Computed values

[RPBE//r2SCAN+rVV10] Cu(111) (clean surface), dicarbonyl(cyclopentadienyl)(ethyl)ruthenium adsorbed, 0.88 nm² cell (remark: not checked against measurements): ΔE_ads for the molecularly adsorbed state (negative = stable) = 0.47 eV
[HSE06-D3(BJ)//r2SCAN+rVV10] amorphous Si3N4 with 4.3 NH2 and 4.3 NH per nm², tricarbonyl(cycloheptatriene)molybdenum adsorbed on a full inhibitor layer of butanal (bound by butanal → C4H8O*; 0.9 per nm²), 1.16 nm² cell (remark: not checked against measurements; one patch of a glass that a learned potential made; the slab has a lower form): ΔE_ads for the molecularly adsorbed state (negative = stable) = -1.01 eV
[optB88-vdW//r2SCAN+rVV10] W(110) (clean surface), methoxo(methyl)bis(methylcyclopentadienyl)hafnium adsorbed on a full inhibitor layer of (dimethylamino)trimethylsilane (bound by SiMe3(NMe2) → SiC5H14N* + ½ H2; 2.0 per nm²), 1.48 nm² cell (remark: not checked against measurements): ΔE_ads for the molecularly adsorbed state (negative = stable) = -0.78 eV
[ωB97M-V//r2SCAN+rVV10] amorphous Al2O3 surface bearing 7.2 OH groups per nm², tricarbonyl(cycloheptatriene)molybdenum adsorbed on a full inhibitor layer of bis(dimethylamino)dimethylsilane (bound by SiMe2(NMe2)2 + H* → SiC4H12N* + C2H7N; 1.8 per nm²), 1.11 nm² cell (remark: not checked against measurements; one patch of a glass that a learned potential made; the slab has a lower form): ΔE_ads for the molecularly adsorbed state (negative = stable) = -0.74 eV
[optB88-vdW//r2SCAN+rVV10] Mo(110) (clean surface), (cyclopentadienyl)indium adsorbed, 1.12 nm² cell (remark: not checked against measurements; the adsorbed molecule has a nearly broken bond): ΔE_ads for the molecularly adsorbed state (negative = stable) = -2.24 eV
[RPBE//r2SCAN+rVV10] Ru(0001) (clean surface), NH3 adsorbed, 1.01 nm² cell (remark: not checked against measurements): ΔE_ads for the molecularly adsorbed state (negative = stable) = -0.63 eV
[rev-vdW-DF2//r2SCAN+rVV10] Cu2O(100) with bridging OH at an areal density of 5.6/nm², standing in for copper's native oxide, tetrakis(dimethylamido)hafnium adsorbed on a full inhibitor layer of butylphosphonic acid (bound by BuPO3H2 + OH* → PC4H10O3* + H2O; 5.6 per nm²), less one molecule per cell,, 1.43 nm² cell (remark: not checked against measurements; the reference layer relaxed to a lower form): ΔE_ads for the molecularly adsorbed state (negative = stable) = -0.63 eV
[r2SCAN+rVV10] bare TiN(100) slab, trimethylgallium adsorbed, 1.16 nm² cell (remark: not checked against measurements): ΔE_ads for the molecularly adsorbed state (negative = stable) = -1.57 eV
[ωB97M-V//r2SCAN+rVV10] amorphous SiO2 with 4.1 OH per nm², bis(tert-butylimido)bis(dimethylamido)molybdenum adsorbed on a full inhibitor layer of bis(dimethylamino)dimethylsilane (bound by SiMe2(NMe2)2 + H* → SiC4H12N* + C2H7N; 2.1 per nm²), 1.45 nm² cell (remark: not checked against measurements; one patch of a glass that a learned potential made; the slab has a lower form): ΔE_ads for the molecularly adsorbed state (negative = stable) = -0.90 eV
[r2SCAN+rVV10] θ-TaN(0001), with a full layer of NH in the places of the next N, HfCl4 adsorbed, 0.89 nm² cell (remark: not checked against measurements; its electronic state is in doubt): ΔE_ads for the molecularly adsorbed state (negative = stable) = -1.53 eV
[HSE06-D3(BJ)//r2SCAN+rVV10] amorphous WO3, OH coverage 4.1 nm⁻² (native WOx model), bis(acetylacetonato)dioxomolybdenum adsorbed, 1.46 nm² cell (remark: not checked against measurements; one patch of a glass that a learned potential made): ΔE_ads for the molecularly adsorbed state (negative = stable) = -1.49 eV
[HSE06-D3(BJ)//r2SCAN+rVV10] amorphous HfO2 surface bearing 6.7 OH groups per nm², tricarbonyl(trimethylenemethane)ruthenium adsorbed on a full inhibitor layer of butylphosphonic acid (bound by BuPO3H2 + OH* → PC4H10O3* + H2O; 3.3 per nm²), less one molecule per cell,, 1.19 nm² cell (remark: not checked against measurements; one patch of a glass that a learned potential made): ΔE_ads for the molecularly adsorbed state (negative = stable) = -0.86 eV